DFT results

According to DFT (PBEsol), Hg2BiSbAs2 in Pm, #6 (1:1 superlattice) has an average distance between Sb and its 3 nearest neighbours of 2.728 Å and an average distance between Bi and its 3 nearest neighbours of 2.818 Å.